Simulation summary

HISS predicts that GaFe6 (R-3m) has a density of states within about 0.2 eV of the Fermi level of 0.243 states/eV per atom, a spin polarisation near the Fermi level of -8.43 % and a largest spin moment on one atom of 3.038 μB. PBEsol gives the (110) surface of Ta8Co (I4/mmm) (6.8 Å film) a density of states within about 0.2 eV of the Fermi level of 1.146 states/eV per atom. r2SCAN gives the (100) facet of GaNi2La2 (P4/mbm) (7.2 Å thin film) a density of states within about 0.2 eV of the Fermi level of 0.670 states/eV per atom. PBEsol gives the (10-10) facet of Sn2In3NiY3 (P-62m) (6.5 Å thin film) a density of states within about 0.2 eV of the Fermi level of 0.555 states/eV per atom. r2SCAN+SOC predicts that the (001) facet of Ag3TeS3 (P2_1/m) (8.1 Å thin film) has a density of states within about 0.2 eV of the Fermi level of 0.288 states/eV per atom. mBEEF predicts that a (001) film of Sc3BiTe2 (about 12 Å thick (on the ordered crystal's own axes), with S for the outermost Te) has a density of states within about 0.2 eV of the Fermi level of 0.860 states/eV per atom. r2SCAN+rVV10 predicts that the (110) facet of GaRu4Sc5 (P4/mmm) (9.1 Å thin film) has a density of states within about 0.2 eV of the Fermi level of 0.749 states/eV per atom. PBEsol predicts that the (111) surface of Cu3Zn (Pm-3m) (6.3 Å film) (remark: doubtful: the k-mesh, or the interpolation on it, may be too coarse) has a density of states within about 0.2 eV of the Fermi level of 0.380 states/eV per atom. r2SCAN+SOC gives the (001) facet of PtZrGe (Pnma) (7.7 Å thin film) a density of states within about 0.2 eV of the Fermi level of 0.594 states/eV per atom. rVV10 gives a freestanding sheet of TiSTe (R-3m) (1-layer) a density of states within about 0.2 eV of the Fermi level of 0.601 states/eV per atom. PBEsol gives Nb2CSb (R-3m) a density of states within about 0.2 eV of the Fermi level of 0.684 states/eV per atom, a mean Fermi velocity of 4.304 10⁵ m/s, a shear modulus (Hill average) of 51.36 GPa, a Young's modulus (Hill average) of 140.6 GPa, an elastic constant C11 of 260.2 GPa and an elastic constant C12 of 127.3 GPa. LDA predicts that the (010) facet of AlPt5 (Cmmm) (17.5 Å thin film) has a density of states within about 0.2 eV of the Fermi level of 0.783 states/eV per atom. r2SCAN+SOC predicts that the (110) facet of dipalladium silicide (Fm-3m) (12.0 Å thin film) has a density of states within about 0.2 eV of the Fermi level of 0.325 states/eV per atom. HISS predicts that the (11-20) facet of titanium(II) selenide (P-6m2) (8.4 Å thin film) has a density of states within about 0.2 eV of the Fermi level of 0.207 states/eV per atom. HSE06 predicts that the (110) facet of AlPtY2 (P4/mmm) (7.5 Å thin film) has a density of states within about 0.2 eV of the Fermi level of 0.615 states/eV per atom. WC predicts that a (111) slab of In3Yb (about 8 Å thick, with gallium in place of the outermost indium) (remark: doubtful) has a density of states within about 0.2 eV of the Fermi level of 0.850 states/eV per atom.